Calculated properties

Within HSEsol, LiTaO2 (space group P63/mmc) is found to have a calculated band gap of 2.73 eV.
Li3Ag14GaBr18 (space group P31m) was studied in DD-RSH-CAM with spin-orbit coupling, where its calculated DD-RSH-CAM Eg(min. direct) − Eg(fundamental) equals 0.17 eV.